Relaxed structures from a DFT study of interstitial O near the interface of Al2O3 on GaN(0001)

They can include metastable forms and reference structures, such as a clean host or a free molecule. Learned potentials proposed many of the starting structures, and made any amorphous part.

A periodic cell (Al52Ga75H4N75O80, charge -1, net moment 1 μB), relaxed in r2SCAN:
286
Lattice="11.4785 0 0 -0.4415 11.47 0 -0.3313 -0.3754 23.6772" pbc="T T T"
N 3.439 0.899 0.005
N 5.608 3.254 0.019
N 8.762 2.462 0.124
N 10.976 4.787 0.071
N 7.883 5.497 0.053
N 0.793 10.105 0.063
N 6.547 0.182 0.232
N 0.346 1.685 0.198
N 2.522 3.981 0.162
N 4.79 6.273 0.214
N 6.988 8.554 0.156
N 3.924 9.37 0.185
N 1.705 7.067 0.264
N 10.063 7.834 0.303
N 9.148 10.887 0.282
Ga 5.166 1.494 0.678
Ga 2.164 2.181 0.727
Ga 10.5 3.024 0.741
Ga 7.373 3.744 0.671
Ga 2.559 10.63 0.725
Ga 8.309 0.739 0.841
Ga 4.312 4.489 0.758
Ga 1.226 5.251 0.79
Ga 9.607 5.998 0.773
Ga 6.578 6.756 0.773
Ga 3.506 7.579 0.807
Ga 0.364 8.365 0.818
Ga 5.683 9.828 0.805
Ga 10.96 11.342 0.788
Ga 8.699 9.083 0.88
N 5.199 1.448 2.677
N 2.121 2.199 2.7
N 10.52 2.981 2.711
N 7.412 3.735 2.682
N 4.32 4.497 2.731
N 1.236 5.273 2.745
N 9.634 6.017 2.74
N 6.553 6.795 2.743
N 2.555 10.627 2.708
N 10.961 11.382 2.74
N 8.3 0.698 2.776
N 3.453 7.57 2.758
N 0.371 8.337 2.765
N 8.74 9.096 2.809
N 5.665 9.862 2.755
Ga 3.446 0.936 3.343
Ga 5.656 3.222 3.331
Ga 7.864 5.504 3.349
Ga 6.522 0.189 3.36
Ga 0.362 1.702 3.357
Ga 8.747 2.492 3.355
Ga 2.558 3.981 3.353
Ga 10.958 4.753 3.38
Ga 4.782 6.28 3.351
Ga 1.69 7.05 3.385
Ga 10.078 7.804 3.372
Ga 6.973 8.575 3.396
Ga 3.885 9.363 3.359
Ga 0.809 10.119 3.389
Ga 9.192 10.889 3.389
N 6.529 0.188 5.311
N 3.435 0.944 5.304
N 0.358 1.702 5.315
N 8.754 2.478 5.314
N 5.655 3.232 5.295
N 2.55 3.993 5.315
N 10.955 4.755 5.334
N 7.864 5.524 5.303
N 4.772 6.298 5.309
N 1.678 7.05 5.337
N 10.076 7.813 5.326
N 6.978 8.595 5.34
N 3.878 9.365 5.315
N 0.796 10.115 5.338
N 9.197 10.889 5.338
Ga 8.299 0.692 5.947
Ga 5.196 1.455 5.944
Ga 7.421 3.747 5.941
Ga 4.321 4.51 5.923
Ga 6.544 6.801 5.942
Ga 3.444 7.577 5.946
Ga 5.644 9.876 5.95
Ga -0.076 -0.072 5.985
Ga 2.114 2.214 5.97
Ga 10.518 2.972 5.973
Ga 1.236 5.269 5.984
Ga 9.623 6.032 5.956
Ga 0.355 8.329 5.976
Ga 8.757 9.098 5.959
Ga 2.557 10.638 5.968
N -0.061 -0.077 7.937
N 8.302 0.68 7.893
N 5.184 1.456 7.887
N 2.108 2.221 7.927
N 10.527 2.962 7.926
N 7.429 3.749 7.885
N 4.318 4.521 7.866
N 1.228 5.27 7.949
N 9.617 6.028 7.898
N 6.557 6.818 7.882
N 3.44 7.585 7.892
N 0.357 8.322 7.925
N 8.775 9.097 7.902
N 5.64 9.884 7.892
N 2.547 10.643 7.913
Ga 6.525 0.204 8.538
Ga 8.748 2.46 8.534
Ga 5.65 3.244 8.488
Ga 4.785 6.309 8.486
Ga 6.989 8.62 8.505
Ga 3.873 9.375 8.541
Ga 3.427 0.949 8.584
Ga 0.364 1.693 8.625
Ga 2.577 3.995 8.561
Ga 10.915 4.758 8.574
Ga 7.859 5.533 8.558
Ga 1.69 7.064 8.57
Ga 10.074 7.791 8.572
Ga 0.804 10.094 8.597
Ga 9.202 10.887 8.552
N 5.647 3.264 10.399
N 4.803 6.332 10.4
N 6.996 8.673 10.428
N 6.504 0.242 10.472
N 3.394 0.959 10.532
N 8.745 2.457 10.463
N 2.602 4.008 10.525
N 10.878 4.754 10.523
N 7.831 5.537 10.511
N 1.712 7.052 10.536
N 10.07 7.756 10.51
N 3.858 9.396 10.477
N 0.811 10.046 10.545
N 9.221 10.896 10.484
N 0.364 1.68 10.61
Ga 1.214 5.254 11.038
Ga 5.173 1.52 11.129
Ga 10.473 2.953 11.147
Ga 7.399 3.727 11.053
Ga 4.398 4.565 11.061
Ga 6.535 6.875 11.079
Ga 3.501 7.599 11.085
Ga 8.781 9.117 11.07
Ga 5.644 9.925 11.061
Ga -0.068 -0.147 11.225
Ga 8.289 0.675 11.161
Ga 0.342 8.26 11.221
Ga 2.539 10.644 11.206
Ga 2.131 2.255 11.254
Ga 9.554 6.022 11.293
H 8.332 0.591 12.689
O 0.921 5.144 12.828
O 6.668 7.405 12.824
O 4.895 1.873 12.887
O 7.321 3.363 12.865
O 4.83 4.751 12.882
O 3.955 7.5 12.857
O 9.096 8.995 12.89
O 5.369 9.983 12.877
O -0.265 10.866 13.008
O 1.809 2.556 13.097
O 10.353 3.011 13.061
O 9.068 6.103 13.132
O 0.202 7.96 13.079
O 2.567 10.906 13.082
Al 5.603 3.258 13.727
Al 8.22 7.681 13.693
Al 0.419 3.695 13.826
Al 5.35 8.358 13.816
Al 8.703 2.888 13.889
Al 4.091 6.042 13.884
Al 10.614 9.351 13.936
Al 4.18 10.85 13.918
Al 0.782 6.505 14.037
Al 1.55 -0.142 14.259
O 2.5 6.032 14.612
O 8.589 1.31 14.735
Al 2.72 2.51 14.651
O -0.322 5.112 14.85
O 4.134 3.546 14.948
O 6.973 8.622 14.869
O 5.445 0.462 15.022
Al 9.352 5.692 14.962
O 5.166 6.844 14.996
O 4.218 9.372 14.955
O 0.297 0.906 15.097
O 9.518 7.566 15.094
O 0.654 9.82 15.076
O 6.622 2.96 15.236
O 8.943 3.977 15.204
O 9.427 10.23 15.174
O 2.912 0.841 15.253
Al 10.065 0.489 15.364
O 1.256 3.216 15.46
Al 6.96 1.145 15.607
O 0.656 7.226 15.655
O 7.554 5.907 15.784
Al 7.958 9.637 15.959
Al 6.508 7.307 16.144
Al 7.469 4.175 16.343
Al 2.259 6.465 16.322
Al 0.848 8.767 16.417
Al 4.415 0.85 16.511
Al -0.074 4.87 16.634
O 7.22 11.088 16.559
Al 0.518 1.893 16.669
Al 4.44 3.968 16.652
Al 4.011 9.121 16.66
O 10.239 1.254 16.918
O 2.51 8.203 16.93
O 9.889 5.799 16.98
Al 9.626 7.571 16.997
O 3.508 5.384 17.124
O 7.995 8.289 17.117
O 6.083 1.411 17.209
O 3.793 2.428 17.288
O 5.304 8.038 17.341
O 5.976 4.44 17.413
O 10.85 8.842 17.418
O 3.888 10.738 17.407
O 1.205 5.61 17.497
O -0.24 3.379 17.559
O 8.53 3.801 17.803
Al 7.066 0.34 18.109
O 1.408 1.38 18.128
Al 9.569 2.415 18.06
Al 9.1 5.322 18.718
O 8.425 1.162 18.801
Al 2.639 5.412 18.77
Al 3.428 2.426 19.029
O 9.729 7.176 19.003
O 1.917 10.045 18.962
Al 5.052 7.584 19.059
Al 10.287 9.288 19.083
Al 5.86 4.648 19.22
O 5.796 10.718 19.212
Al 1.508 0.066 19.319
O 2.17 3.727 19.266
Al 3.79 10.57 19.302
O -0.633 10.985 19.318
Al 0.33 3.367 19.395
O 4.538 5.93 19.387
O 8.662 10.073 19.366
O 10.527 2.13 19.58
O 10.702 4.885 19.594
O 1.669 6.692 19.606
O 3.79 8.685 19.552
Al 9.82 0.441 19.677
O 3.38 0.76 19.673
O 4.918 3.212 19.724
O 7.535 5.201 19.715
Al -0.166 6.662 19.849
Al 1.959 8.456 19.757
Al 7.044 9.649 19.82
O 6.497 8.019 19.927
O 0.1 8.531 20.085
O 1.496 -0.141 21.259
O 0.576 3.528 21.318
O 3.886 10.632 21.319
O 9.293 0.595 21.426
O 6.72 2.059 21.45
O 3.434 2.341 21.637
Al 5.242 2.957 21.579
O 8.954 3.841 21.59
O 5.808 4.787 21.558
Al 7.607 5.126 21.629
O 2.965 5.174 21.578
O 10.809 6.333 21.587
O 1.99 8.676 21.574
O 7.204 9.734 21.61
Al 3.156 0.513 21.672
O 8.041 6.91 21.744
Al 10.632 4.504 21.795
O 4.845 7.63 21.799
O 10.02 9.265 21.782
Al 0.459 9.654 21.77
Al 8.363 2.118 21.897
Al 2.245 3.669 21.939
Al 6.63 8.04 21.864
Al 4.444 5.891 21.987
Al 3.661 8.998 21.974
Al 9.646 7.527 22.146
Al 8.725 10.448 22.129
H 6.243 -0.207 22.886
H 0.032 1.283 22.852
H 1.395 6.7 22.919

A periodic cell (Al52Ga75H4N75O80, charge +1, net moment 1 μB), relaxed in r2SCAN:
286
Lattice="11.4785 0 0 -0.4415 11.47 0 -0.3313 -0.3754 23.6772" pbc="T T T"
N 5.628 3.253 0.006
N 3.457 0.932 0.056
N 8.784 2.461 0.136
N 2.556 4.003 0.076
N 10.991 4.812 0.103
N 7.92 5.516 0.072
N 3.935 9.395 0.136
N 0.821 10.165 0.138
N 6.571 0.188 0.233
N 0.361 1.718 0.222
N 4.783 6.274 0.2
N 1.72 7.09 0.238
N 10.113 7.859 0.234
N 7.014 8.56 0.151
N 9.196 10.894 0.259
Ga 5.21 1.501 0.711
Ga 2.169 2.225 0.749
Ga 7.408 3.757 0.689
Ga 8.337 0.73 0.844
Ga 10.508 3.049 0.77
Ga 4.334 4.487 0.757
Ga 1.257 5.269 0.775
Ga 9.635 6.041 0.785
Ga 6.595 6.762 0.774
Ga 3.519 7.605 0.791
Ga 0.383 8.386 0.828
Ga 5.7 9.83 0.789
Ga 2.602 10.643 0.778
Ga 10.971 11.386 0.843
Ga 8.738 9.084 0.855
N 5.215 1.46 2.693
N 2.131 2.222 2.709
N 10.524 2.998 2.733
N 7.422 3.744 2.691
N 4.328 4.501 2.724
N 1.255 5.284 2.73
N 9.644 6.042 2.747
N 6.557 6.802 2.739
N 3.462 7.586 2.742
N 5.673 9.871 2.748
N 2.574 10.643 2.735
N 8.312 0.703 2.783
N 0.38 8.354 2.767
N 8.754 9.107 2.794
N 10.965 11.404 2.779
Ga 5.664 3.237 3.341
Ga 7.872 5.519 3.348
Ga 4.783 6.292 3.341
Ga 6.533 0.193 3.365
Ga 3.457 0.957 3.355
Ga 0.368 1.727 3.375
Ga 8.75 2.498 3.368
Ga 2.568 4.003 3.364
Ga 10.97 4.777 3.374
Ga 1.7 7.064 3.373
Ga 10.086 7.824 3.379
Ga 6.982 8.585 3.382
Ga 3.9 9.369 3.367
Ga 0.819 10.133 3.397
Ga 9.193 10.895 3.403
N 6.53 0.193 5.333
N 3.437 0.954 5.319
N 0.358 1.713 5.336
N 8.75 2.482 5.344
N 5.653 3.239 5.311
N 2.551 4.002 5.326
N 10.957 4.766 5.336
N 7.862 5.529 5.311
N 4.768 6.3 5.305
N 1.677 7.057 5.328
N 10.074 7.822 5.334
N 6.976 8.599 5.339
N 3.879 9.368 5.325
N 0.796 10.122 5.348
N 9.188 10.895 5.365
Ga 5.196 1.463 5.945
Ga 7.413 3.757 5.944
Ga 4.322 4.517 5.926
Ga 9.623 6.037 5.949
Ga 6.536 6.804 5.932
Ga 3.442 7.574 5.936
Ga 5.643 9.873 5.944
Ga -0.075 -0.069 5.976
Ga 8.295 0.697 5.961
Ga 2.117 2.224 5.973
Ga 10.522 2.988 5.97
Ga 1.236 5.28 5.976
Ga 0.357 8.331 5.967
Ga 8.752 9.094 5.955
Ga 2.558 10.642 5.964
N -0.075 -0.08 7.946
N 5.173 1.461 7.914
N 2.1 2.221 7.942
N 10.521 2.976 7.946
N 7.402 3.756 7.913
N 4.31 4.52 7.88
N 1.219 5.276 7.946
N 9.607 6.028 7.902
N 6.533 6.818 7.886
N 3.425 7.575 7.889
N 0.345 8.32 7.922
N 8.756 9.089 7.915
N 5.623 9.881 7.907
N 2.535 10.644 7.922
N 8.283 0.688 7.965
Ga 6.476 0.189 8.517
Ga 8.744 2.506 8.503
Ga 5.621 3.25 8.506
Ga 7.846 5.551 8.544
Ga 4.761 6.309 8.491
Ga 6.968 8.61 8.498
Ga 3.846 9.354 8.524
Ga 9.205 10.862 8.514
Ga 3.411 0.947 8.575
Ga 0.354 1.69 8.607
Ga 2.561 4.006 8.551
Ga 10.918 4.781 8.573
Ga 1.675 7.067 8.565
Ga 10.069 7.788 8.566
Ga 0.791 10.084 8.581
N 4.764 6.324 10.421
N 6.963 8.656 10.43
N 8.739 2.492 10.512
N 5.604 3.253 10.455
N 2.576 4.009 10.516
N 10.881 4.777 10.541
N 7.814 5.542 10.506
N 1.681 7.055 10.535
N 10.049 7.76 10.512
N 3.821 9.364 10.465
N 0.778 10.034 10.538
N 9.183 10.883 10.521
N 6.473 0.226 10.563
N 3.397 0.947 10.551
N 0.344 1.655 10.607
Ga 8.282 0.69 10.779
Ga 7.354 3.766 11.047
Ga 10.519 2.978 11.127
Ga 4.344 4.578 11.092
Ga 1.214 5.271 11.062
Ga 6.498 6.858 11.066
Ga 3.455 7.574 11.118
Ga 8.738 9.073 11.066
Ga 5.595 9.856 11.066
Ga -0.08 -0.172 11.219
Ga 5.136 1.52 11.15
Ga 2.112 2.252 11.207
Ga 0.318 8.243 11.24
Ga 2.512 10.614 11.154
Ga 9.537 6.029 11.292
O 6.547 7.317 12.833
O 5.196 9.831 12.846
O 7.273 3.389 12.869
O 4.721 4.721 12.95
O 1.09 5.17 12.887
O 3.773 7.414 12.93
O 8.972 8.932 12.882
O 4.806 1.949 12.993
O 1.9 2.547 13.045
O 10.441 3.122 13.025
O -0.387 10.734 12.985
O 2.49 10.873 13.049
O 9.005 6.056 13.131
O 0.148 7.881 13.098
Al 8.774 3.009 13.743
Al 8.091 7.625 13.694
Al 5.623 3.355 13.816
Al 0.538 3.709 13.827
Al 5.233 8.275 13.822
H 8.05 0.657 13.868
O 8.862 1.182 13.943
Al 4.067 10.765 13.925
Al 3.945 5.986 14.004
Al 10.485 9.178 13.963
Al 0.817 6.484 14.126
Al 1.027 11.187 14.139
O 5.74 0.5 14.338
Al 2.849 2.431 14.567
O 6.856 8.623 14.834
O 0.349 0.894 14.888
O -0.307 5.058 14.879
Al 9.326 5.688 14.944
O 2.449 5.964 14.917
O 5.064 6.834 15.041
O 9.452 7.595 15.048
O 4.154 9.388 15.017
Al 10.145 0.449 15.074
O 4.175 3.545 15.076
O 0.558 9.773 15.065
O 9.287 10.243 15.12
O 3.039 0.762 15.241
O 8.892 3.953 15.157
O 6.668 2.848 15.258
O 1.38 3.128 15.382
O 7.448 5.897 15.71
O 0.557 7.221 15.697
Al 6.383 1.18 15.799
Al 7.794 9.714 15.906
Al 6.423 7.318 16.146
Al 7.428 4.165 16.325
O 7.443 -0.239 16.398
Al 0.497 1.888 16.446
Al 0.716 8.76 16.442
O 10.133 1.423 16.526
Al 2.076 6.441 16.645
Al -0.228 4.924 16.694
Al 3.884 9.089 16.704
Al 4.236 3.996 16.811
O 9.699 5.777 16.853
Al 9.481 7.581 16.994
O 2.369 8.217 17.044
Al 3.275 0.777 17.087
O 7.853 8.345 17.058
O 10.664 8.909 17.323
O 5.834 1.438 17.394
O 5.888 4.449 17.383
O 5.2 8.032 17.372
O 3.722 10.695 17.433
O 3.554 2.522 17.496
O -0.122 3.332 17.48
O 3.23 5.305 17.495
O 1.487 0.841 17.563
O 8.499 3.756 17.765
O 0.734 5.899 17.751
Al 9.587 2.372 17.92
Al 6.98 0.397 18.116
O 8.486 1.095 18.66
Al 9.035 5.31 18.695
O 9.612 7.099 18.861
Al 10.281 9.247 19.044
Al 5.085 7.631 19.111
O 1.928 9.994 19.077
Al 5.964 4.649 19.188
O 5.785 10.697 19.192
Al 1.5 0.002 19.258
Al 3.541 2.482 19.309
O 8.678 10.068 19.342
Al 3.753 10.535 19.343
O -0.612 10.942 19.303
O 3.292 0.749 19.368
O 10.649 2.017 19.389
Al 0.278 3.415 19.416
O 2.131 3.625 19.441
Al 2.956 5.326 19.4
O 10.608 4.802 19.481
O 4.723 5.953 19.48
Al -0.071 6.514 19.5
Al 9.832 0.399 19.636
O 7.564 5.175 19.731
O 3.796 8.666 19.694
O 5.019 3.282 19.796
O 1.832 6.607 19.77
O 0.107 8.307 19.754
Al 1.91 8.386 19.79
Al 7.067 9.677 19.829
O 6.543 8.048 19.936
O 1.498 -0.055 21.271
O 0.521 3.544 21.327
O 3.161 5.033 21.345
O 3.828 10.695 21.285
O 9.349 0.608 21.382
O 6.775 2.004 21.421
O 10.844 6.283 21.443
O 3.446 2.267 21.468
O 8.982 3.828 21.604
O 1.904 8.732 21.585
O 7.28 9.748 21.61
Al 5.364 2.968 21.664
O 5.898 4.778 21.65
Al 7.669 5.145 21.68
O 8.104 6.928 21.725
O 10.166 9.29 21.69
Al 3.124 0.5 21.83
O 4.879 7.63 21.808
Al 8.4 2.108 21.924
Al 2.236 3.623 21.857
Al 10.628 4.536 21.869
Al 6.685 8.053 21.879
Al 3.645 8.996 21.903
Al 0.502 9.795 21.924
Al 4.54 5.883 22.008
Al 9.758 7.509 22.055
Al 8.814 10.454 22.109
H 6.278 -0.181 22.887
H 0.029 1.314 22.877
H 1.363 6.755 22.893

A periodic cell (Al52Ga75H4N75O80, charge +1, net moment 1 μB), relaxed in r2SCAN:
286
Lattice="11.4785 0 0 -0.4415 11.47 0 -0.3313 -0.3754 23.6772" pbc="T T T"
N 7.862 5.493 0.041
N 0.796 10.081 0.033
N 8.741 2.453 0.112
N 2.531 4.003 0.089
N 10.954 4.783 0.12
N 6.539 0.17 0.229
N 0.338 1.684 0.188
N 4.75 6.259 0.16
N 6.963 8.55 0.154
N 3.903 9.36 0.178
N 1.685 7.059 0.252
N 10.043 7.829 0.304
N 9.154 10.883 0.292
Ga 5.157 1.48 0.662
Ga 2.159 2.19 0.696
Ga 7.356 3.734 0.665
Ga 4.315 4.468 0.749
Ga 2.545 10.623 0.732
Ga 8.3 0.729 0.846
Ga 10.476 3.007 0.76
Ga 1.223 5.241 0.796
Ga 9.578 5.998 0.799
Ga 6.555 6.747 0.764
Ga 3.484 7.57 0.807
Ga 0.344 8.355 0.829
Ga 5.666 9.825 0.814
Ga 10.969 11.332 0.788
Ga 8.683 9.08 0.887
N 5.188 1.444 2.659
N 2.116 2.203 2.671
N 10.507 2.974 2.717
N 7.399 3.73 2.672
N 4.311 4.492 2.713
N 1.232 5.265 2.742
N 6.533 6.788 2.729
N 2.544 10.623 2.703
N 10.96 11.376 2.736
N 8.291 0.693 2.776
N 9.617 6.015 2.753
N 3.441 7.563 2.75
N 0.359 8.332 2.768
N 8.726 9.091 2.811
N 5.651 9.856 2.756
Ga 3.436 0.936 3.336
Ga 5.645 3.215 3.327
Ga 6.511 0.186 3.359
Ga 0.358 1.698 3.353
Ga 8.733 2.487 3.362
Ga 2.553 3.977 3.355
Ga 10.947 4.749 3.383
Ga 7.845 5.499 3.354
Ga 4.767 6.274 3.354
Ga 1.679 7.045 3.389
Ga 10.064 7.802 3.385
Ga 6.959 8.569 3.399
Ga 3.873 9.358 3.364
Ga 0.801 10.114 3.397
Ga 9.186 10.886 3.391
N 6.521 0.186 5.311
N 3.427 0.942 5.298
N 0.353 1.699 5.314
N 8.747 2.477 5.319
N 5.647 3.23 5.291
N 2.544 3.99 5.316
N 10.949 4.754 5.338
N 7.853 5.522 5.307
N 4.763 6.295 5.309
N 1.669 7.048 5.34
N 10.068 7.812 5.337
N 6.97 8.592 5.342
N 3.87 9.362 5.318
N 0.79 10.112 5.343
N 9.192 10.886 5.341
Ga 5.187 1.454 5.944
Ga 7.411 3.744 5.946
Ga 4.316 4.506 5.927
Ga 6.534 6.801 5.948
Ga -0.082 -0.075 5.99
Ga 8.293 0.689 5.951
Ga 2.108 2.21 5.973
Ga 10.514 2.97 5.978
Ga 1.229 5.268 5.988
Ga 9.614 6.03 5.964
Ga 3.436 7.574 5.952
Ga 0.348 8.329 5.986
Ga 8.749 9.098 5.969
Ga 5.637 9.874 5.954
Ga 2.548 10.637 5.973
N -0.062 -0.082 7.945
N 8.303 0.678 7.899
N 5.18 1.456 7.888
N 2.105 2.215 7.933
N 10.528 2.961 7.936
N 7.423 3.747 7.891
N 4.318 4.52 7.871
N 9.614 6.029 7.912
N 6.549 6.818 7.89
N 3.436 7.584 7.9
N 0.354 8.324 7.936
N 8.772 9.097 7.918
N 5.639 9.884 7.899
N 2.541 10.641 7.922
N 1.226 5.273 7.956
Ga 6.525 0.206 8.54
Ga 8.746 2.459 8.537
Ga 5.646 3.24 8.497
Ga 4.779 6.307 8.494
Ga 6.988 8.618 8.516
Ga 3.872 9.373 8.543
Ga 3.428 0.945 8.589
Ga 0.363 1.683 8.634
Ga 2.576 3.991 8.557
Ga 10.916 4.758 8.582
Ga 7.852 5.532 8.561
Ga 1.686 7.068 8.579
Ga 10.076 7.793 8.588
Ga 0.8 10.092 8.617
Ga 9.204 10.889 8.568
N 5.645 3.262 10.416
N 4.793 6.332 10.415
N 6.998 8.67 10.446
N 6.508 0.251 10.476
N 3.402 0.954 10.542
N 8.746 2.463 10.468
N 2.602 4.003 10.519
N 10.888 4.76 10.545
N 7.821 5.541 10.516
N 10.079 7.763 10.535
N 3.861 9.398 10.482
N 9.229 10.902 10.506
N 0.364 1.664 10.628
N 1.71 7.062 10.553
N 0.81 10.04 10.575
Ga 1.228 5.261 11.033
Ga 5.173 1.521 11.145
Ga 10.477 2.949 11.135
Ga 7.4 3.73 11.058
Ga 4.39 4.561 11.059
Ga 6.524 6.878 11.09
Ga 3.5 7.608 11.09
Ga 8.783 9.127 11.082
Ga 5.646 9.935 11.054
Ga 8.29 0.682 11.17
Ga 2.132 2.249 11.242
Ga 2.541 10.641 11.216
Ga -0.063 -0.164 11.28
Ga 9.544 6.029 11.28
Ga 0.345 8.259 11.265
H 8.329 0.613 12.701
O 1.058 5.164 12.845
O 4.895 1.854 12.925
O 7.328 3.371 12.876
O 4.81 4.74 12.9
O 6.596 7.391 12.858
O 3.938 7.522 12.881
O 9.077 9.004 12.906
O 5.367 10.023 12.87
O 1.831 2.564 13.088
O 10.381 3.031 13.056
O 9.018 6.129 13.114
O -0.247 10.799 13.072
O 2.571 10.895 13.096
O 0.221 7.941 13.162
Al 5.611 3.263 13.743
Al 8.171 7.701 13.673
Al 0.461 3.709 13.764
Al 5.315 8.42 13.814
Al 8.731 2.905 13.882
Al 4.094 6.053 13.865
Al 4.198 10.934 13.904
Al 10.591 9.3 14.019
Al 0.836 6.503 14.067
Al 1.139 11.237 14.307
Al 2.739 2.496 14.634
O 8.635 1.336 14.748
O 2.518 6.11 14.688
O -0.333 5.195 14.757
Al 9.32 5.732 14.9
O 6.937 8.627 14.873
O 5.502 0.482 15.043
O 4.121 3.573 15.008
O 4.252 9.446 14.959
O 0.374 0.869 15.141
O 5.042 6.825 15.131
O 9.519 7.614 15.066
O 6.643 2.981 15.241
O 8.984 4.004 15.199
O 0.703 9.745 15.204
O 9.436 10.253 15.202
O 2.971 0.83 15.252
Al 10.117 0.511 15.369
O 1.242 3.26 15.427
Al 7.009 1.174 15.607
O 7.538 5.922 15.716
O 0.528 7.276 15.864
Al 7.961 9.638 15.953
Al 6.513 7.316 16.153
Al 7.475 4.202 16.32
Al 2.744 6.478 16.386
Al 4.472 0.848 16.513
Al -0.143 4.839 16.496
O 7.253 11.098 16.565
Al 0.581 1.924 16.668
Al 4.414 3.917 16.739
Al 4.088 9.186 16.659
O 0.99 6.217 16.805
O 2.654 8.174 16.849
Al 0.96 8.995 16.773
O 10.293 1.38 16.883
O 9.876 5.813 16.942
Al 9.619 7.589 16.974
O 7.973 8.268 17.095
O 6.143 1.447 17.223
O 3.807 2.362 17.302
O 5.96 4.494 17.406
O 3.312 5.182 17.417
O 5.339 8.072 17.362
O 10.751 8.877 17.429
O 3.97 10.764 17.468
O -0.074 3.479 17.573
O 8.545 3.827 17.78
Al 7.145 0.375 18.092
O 1.506 1.356 18.103
Al 9.575 2.448 18.068
O 1.535 9.803 18.417
Al 9.096 5.357 18.701
O 8.483 1.192 18.797
Al 3.301 2.316 18.993
O 9.694 7.174 19.002
Al 5.069 7.684 19.074
Al 10.272 9.301 19.092
Al 1.533 -0.07 19.169
Al 5.901 4.64 19.229
O 2.121 3.671 19.336
O 5.906 10.788 19.255
O -0.632 11.005 19.305
Al 0.303 3.442 19.438
Al 2.924 5.314 19.363
O 4.645 6.016 19.438
O 1.643 6.628 19.406
O 3.741 8.814 19.438
O 8.681 10.111 19.363
Al 4.095 10.65 19.368
O 10.707 4.929 19.519
O 3.388 0.591 19.601
O 10.565 2.165 19.554
Al 1.927 8.438 19.616
Al 9.859 0.477 19.695
O 4.803 3.269 19.682
O 7.553 5.198 19.713
Al -0.211 6.655 19.845
O 6.5 8.087 19.945
Al 7.112 9.681 19.87
O 0.095 8.492 20.08
O 1.582 -0.311 21.123
O 0.544 3.6 21.339
O 3.033 5.135 21.296
O 3.977 10.618 21.331
O 9.319 0.613 21.429
O 6.726 2.071 21.353
O 3.396 2.279 21.547
O 5.808 4.765 21.524
O 2.031 8.62 21.454
Al 5.238 2.93 21.552
O 8.959 3.844 21.592
Al 7.609 5.125 21.641
O 10.792 6.321 21.587
O 7.235 9.753 21.643
Al 3.154 0.445 21.663
O 8.021 6.915 21.736
O 4.83 7.637 21.747
O 10.023 9.254 21.759
Al 0.47 9.571 21.751
Al 8.347 2.12 21.894
Al 2.24 3.639 21.879
Al 10.606 4.514 21.903
Al 6.63 8.063 21.887
Al 4.475 5.892 21.967
Al 3.654 8.992 21.991
Al 8.76 10.464 22.15
Al 9.625 7.523 22.154
H -0.014 1.29 22.843
H 6.243 -0.233 22.884
H 1.348 6.712 22.908
N 3.09 0.508 23.647
N 5.259 2.863 23.649
